[LDA] RbLiSe (space group P4/nmm), on the lattice of RbLiS: average electron effective mass = 0.52 mₑ